DFT results

With r2SCAN+rVV10, we obtain for Na₂TlNbBr₈ [P1̄] an enthalpy of formation of -1.20 eV/atom.

Calculations on Cs₂Co₂PtSe₄ [Fmmm] with r2SCAN+rVV10 yield an enthalpy of formation of -0.71 eV/atom.

Calculations on Pb₂TiO(SeO₃)₂ClF [P2₁] with r2SCAN yield an enthalpy of formation of -1.73 eV/atom.

With r2SCAN, we obtain for Y3Os8B6 [Fmmm] an enthalpy of formation of -0.42 eV/atom.

With r2SCAN+U, we obtain for MgMnIrO₆ [P3̄1c] an enthalpy of formation of -1.54 eV/atom.

Calculations on Y₁₀Al₃Sb₃ [P6̄2m] with r2SCAN yield an enthalpy of formation of -0.75 eV/atom.

Calculations on C12H12Cu2O4S4 [P21/c] with r2SCAN+rVV10 yield an enthalpy of formation of -0.22 eV/atom.

Calculations on KAlO2 [Pbca] with r2SCAN yield an enthalpy of formation of -2.81 eV/atom. In the lab, it shows a formation enthalpy of -1141 kJ/mol, or -2.956 eV/atom (298 K).